DFT results

At the r2SCAN+rVV10, from the elastic constants level, BeCdSn₂P₄ (space group I4̄, no. 82) shows a longitudinal sound speed of a polycrystal of 5.35 km/s, a shear sound speed of a polycrystal of 3.02 km/s and a Debye temperature from the elastic constants of 352 K.